crystal & space group & case & functional & C$_{Q}$(⁶⁹Ga) [MHz] & net spin within the atom's Voronoi cell [electrons] \\
\hline
wurtzite GaN & P63mc & Ge on Ga's site next to Mn on Ga's site, charge 0, spin 5/2, about C1 symmetry, nucleus: Ga with 4 N at 1.91 to 1.96 Å, 3.18 Å from the atom with the most spin, the lower in isotropic coupling's size of 2 such & DD-PBE0 on HSE06 geometries & -9.17 & 0.007 \\
beta-Ga$_{2}$O$_{3}$ & C2/m & Ga-site Li next to the H interstitial, charge +1, spin 1, on the Ga site with 4 O at a mean 1.84 Å, about Cs symmetry, nucleus: Ga with 4 O at 1.83 to 1.86 Å, 3.26 Å from the atom with the most spin, mean of 2 alike & DD-PBE0 on HSE06 geometries & 17.7 & -0.002 \\
monoclinic Ga1 In1 O4 Zn1 & P2/m & Ga-site Os, Ga and Zn ordered in rows, charge 0, spin 3/2, about Cs symmetry, nucleus: Ga with 5 O at 1.84 to 2.24 Å, 3.44 Å from the atom with the most spin, mean of 2 alike & PBEsol on HSE06 geometries & 14.4 & 0.018 \\
wurtzite AlN & P6$_{3}$mc & Al-site B next to Al-site Ga, charge +1, spin 1/2, about C1 symmetry, nucleus: Ga with 4 N at 1.93 to 2.04 Å, part of the defect, 3.74 Å from the atom with the most spin & DD-PBE0 on HSE06 geometries & 16.4 & 0.000 \\